DFT results

Within RPBE//r²SCAN+rVV10, the reaction NH3(g) → NH2* + H* (dissociative adsorption; NH2 goes to the Ga atom and H to the N atom) at two bonded surface atoms (bare Ga and bare N) on GaN (10-10) (clean, 1 Al in nearest like top-layer site not bonded to reaction site) (1.32 nm² slab cell) (remark: r2SCAN+rVV10 missed its lab check on barriers; a higher saddle may lie on the way; the adsorbed state is at another site) is found to have an activation barrier (from the adsorbed state) of 1.18 eV.
The reaction SiH2Cl2(g) → SiHCl2* + H* (dissociative adsorption) at two bonded surface atoms (bare Ge and bare Ge) on H-covered Ge(110) surface, apart from the reacting sites (1.36 nm² slab cell) was studied in HSE06-D3(BJ)//r²SCAN+rVV10 with a ωB97M-V cluster correction (remark: r2SCAN+rVV10 missed its lab check on barriers), where its activation barrier (from the adsorbed state) equals 0.96 eV, its transition-state energy (relative to the separated reactants) equals 0.47 eV, its reverse barrier equals 2.34 eV and its overall barrier (largest rise from any state to a later one) equals 0.96 eV.
Within optB88-vdW//r²SCAN+rVV10, the reaction [C2H5O]* + Mo(PhEt)2 → [C2H5O]Mo(PhEt)* + PhEt (Mo(PhEt)2 = bis(ethylbenzene)molybdenum) at a full inhibitor layer of ethanol (bound by EtOH → C2H5O* + ½ H2; 6.7 per nm²) on bare TiN(100) (1.78 nm² cell) (remark: not checked against measurements; from a constrained structure, not a true saddle; its electronic state is in doubt) is found to have an activation barrier (from the adsorbed state) of 3.57 eV.
The reaction O-H* + IMe → O* and (IMe·H)* (IMe = 1,3-dimethylimidazol-2-ylidene) on methylated amorphous SiO2 (a model of SiOCH), with 2.8 Si-CH3 and 1.4 OH per nm² (1.45 nm² cell) was studied in rev-vdW-DF2//r²SCAN+rVV10 (remark: r2SCAN+rVV10 missed its lab check on barriers; one patch of a glass that a learned potential made; the slab may have a lower form), where its activation barrier (from the adsorbed state) equals -0.01 eV and its transition-state energy (relative to the separated reactants) equals -1.25 eV.
The reaction PH2(tBu) → PH(tBu)* + H* (opening one of the surface's Si-Si bonds; PH2(tBu) = (tert-butyl)phosphine) on Si(100)-(2×1), with one Cl on each dimer atom (1.18 nm² cell) was studied in rev-vdW-DF2//r²SCAN+rVV10 (remark: r2SCAN+rVV10 missed its lab check on barriers), where its activation barrier (from the adsorbed state) equals 1.34 eV and its transition-state energy (relative to the separated reactants) equals 1.08 eV.
Within optB88-vdW//r²SCAN+rVV10, the reaction Si-H* + BCl3 → Si-Cl* + BHCl2 on Si₀.₅Ge₀.₅(100)-(2×1):H (1 H per dimer atom) (lateral cell area: 1.22 nm²) (remark: r2SCAN+rVV10 missed its lab check on barriers; one random arrangement of the alloy) is found to have an activation barrier (from the adsorbed state) of 0.55 eV and a transition-state energy (relative to the separated reactants) of 0.17 eV.
The reaction SiMe2(NMe2)2 → SiMe2(NMe2)* + NMe2* (SiMe2(NMe2)2 = bis(dimethylamino)dimethylsilane) on amorphous Ta2O5 with 4.7 OH per nm² (1.27 nm² cell) was studied in HSE06-D3(BJ)//r²SCAN+rVV10 (remark: r2SCAN+rVV10 missed its lab check on barriers; one patch of a glass that a learned potential made; the slab has a lower form), where its activation barrier (from the adsorbed state) equals 1.02 eV and its transition-state energy (relative to the separated reactants) equals -0.47 eV.
Within ωB97M-V//r²SCAN+rVV10, the reaction NH2* + nPrCOOH → C4H7O2* + NH3 (nPrCOOH = butanoic acid) on amorphous Si3N4 with 4.3 NH2 and 4.3 NH per nm² (1.16 nm² cell) (remark: r2SCAN+rVV10 missed its lab check on barriers; its edge-sharing tetrahedra may be unusually reactive; one patch of a glass that a learned potential made; the slab has a lower form) is found to have an activation barrier (from the adsorbed state) of 0.87 eV and a transition-state energy (relative to the separated reactants) of -0.21 eV.
The reaction O-H* + Ru(PhEt)(Et-chd) → O-Ru(PhEt)(Et-chd·H)* (Ru(PhEt)(Et-chd) = (1-ethyl-1,4-cyclohexadiene)(ethylbenzene)ruthenium) on amorphous WO₃, OH coverage 4.1 nm⁻² (native WOx model) (lateral cell area: 1.46 nm²) was studied in optB88-vdW//r²SCAN+rVV10 (remark: r2SCAN+rVV10 missed its lab check on barriers; a higher saddle may lie on the way; a lower path may exist; an electron probably moves on adsorption; crowded by its periodic images; may be too low, as electrons probably enter the slab's coarsely sampled conduction band; one patch of a glass that a learned potential made; the adsorbed molecule is an ion), where its activation barrier (from the adsorbed state) equals 1.29 eV.
Within optB88-vdW//r²SCAN+rVV10, the reaction aniline → NHPh* + H* (by N-H scission, with the H going to the surface's O) on (2×1)-O/Mo(110) with 1/2 ML of O at 3-fold sites (lateral cell area: 1.12 nm²) (remark: r2SCAN+rVV10 missed its lab check on barriers) is found to have an activation barrier (from the adsorbed state) of 0.87 eV and a transition-state energy (relative to the separated reactants) of -0.48 eV.
The reaction N-H* + Hf(NEtMe)4 → N-Hf(NEtMe)3* + HNEtMe (first ligand exchange) on AlN(10-10) with adsorbed NH₂ (one per top Al) and H (one per top N) (0.93 nm² slab cell) was studied in RPBE//r²SCAN+rVV10 (remark: r2SCAN+rVV10 missed its lab check on barriers; crowded by its periodic images), where its activation barrier (from the adsorbed state) equals 1.14 eV, its transition-state energy (relative to the separated reactants) equals 2.55 eV, its reverse barrier (from the adsorbed products) equals 0.41 eV and its overall barrier (largest rise from any state to a later one, desorption included) equals 2.55 eV.
Within HSE06-D3(BJ)//r²SCAN+rVV10, the reaction MoCl4* + H2 → MoHCl3* + HCl on Cu2O(100) with 5.6 bridging OH per nm² (a model of copper's native oxide), carrying the product of O-H* + MoCl5 → O-MoCl4* + HCl (lateral cell area: 1.43 nm²) (remark: not checked against measurements; a lower path may exist; its electronic state is in doubt) is found to have an activation barrier (from the adsorbed state) of 1.19 eV and a transition-state energy (relative to the separated reactants) of 1.09 eV.
The reaction pyrrole → NC4H4* + H* (by N-H scission) on amorphous Al2O3 with 7.2 OH per nm² (1.11 nm² cell) was studied in optB88-vdW//r²SCAN+rVV10 (remark: r2SCAN+rVV10 missed its lab check on barriers; includes a surface proton's move; one patch of a glass that a learned potential made; the slab has a lower form), where its activation barrier (from the adsorbed state) equals 1.46 eV.
Within optB88-vdW//r²SCAN+rVV10, the reaction O-H* + HfCpCl3 → O-HfCl3* + CpH (HfCpCl3 = trichloro(cyclopentadienyl)hafnium) on amorphous HfO2 with 6.7 OH per nm² (1.19 nm² cell) (remark: r2SCAN+rVV10 missed its lab check on barriers; one patch of a glass that a learned potential made) is found to have an activation barrier (from the adsorbed state) of 1.03 eV and a transition-state energy (relative to the separated reactants) of -1.17 eV.
Within RPBE//r²SCAN+rVV10, the ligand transfer F* + AlCl(CH3)2 → CH3* + AlFCl(CH3), which hands CH3 to the added Hf atom (originally bonded to 6 F) on HfF₄(100) surface with one added formula unit of HfF₄ (lateral cell area of 1.52 nm²) (remark: r2SCAN+rVV10 missed its lab check on barriers; a higher saddle may lie on the way; the barrier may be largely the molecule's release from another site) is found to have an activation barrier (from the adsorbed state) of 0.73 eV, a transition-state energy (relative to the separated reactants) of 0.60 eV, a reverse barrier (from the adsorbed products) of 0.82 eV and an overall barrier (largest rise from any state to a later one, desorption included) of 0.73 eV.
Within ωB97M-V//r²SCAN+rVV10, the reaction Mo(CO)6 → MoC6O6* (in which its C bonds to the surface's O) on hydroxylated monoclinic ZrO₂(-111) with 4.5 bridging OH nm⁻² (lateral cell area: 1.33 nm²) (remark: r2SCAN+rVV10 missed its lab check on barriers) is found to have an activation barrier (from the adsorbed state) of 1.03 eV and a transition-state energy (relative to the separated reactants) of 0.28 eV.
Within r²SCAN+rVV10, the reaction C2H5* + H2O → C2H6 + OH* at a full inhibitor layer of iodoethane (bound by EtI → C2H5* + I*; 2.7 per nm²) on Cu (111), bare (lateral cell area: 1.48 nm²) (remark: this method missed its lab check on layers' densities and losses) is found to have an activation barrier (from the adsorbed state) of 0.58 eV, a transition-state energy (relative to the separated reactants) of 0.40 eV, a reaction energy (from the separated reactants to the adsorbed products) of -1.25 eV, a reaction energy (from the separated reactants to the separated products) of -0.87 eV and a desorption energy of the gaseous product of 0.38 eV.